Calculated properties

Calculations on orthorhombic MgSnAsP in I2_12_12_1 with r2SCAN+rVV10 yield a mean Bader basin volume (Mg) of 7.0 Å³, a mean Bader basin volume (Sn) of 23.5 Å³, a mean Bader basin volume (As) of 37.6 Å³ and a mean Bader basin volume (P) of 35.9 Å³.